* bare MgO(100), surface Mg atom (bonded to 3 O, and to F of the adsorbate; 0.6 Å above the adsorbate-free surface's top heavy atom) beside reacted XeF2 (split into Xe (with no bond to the surface) and 2 × F (on Mg)), coverage 0.71 per nm²: r2SCAN ΔSCF on r2SCAN+rVV10 geometries (remark: its lab check passed, but had no case like this; its calibration, in a metal, may not carry over; other products may be lower) core-level Mg 2p3/2 binding energy (from the vacuum level of the adsorbate-free surface, calibrated to one measured line) 54.37 eV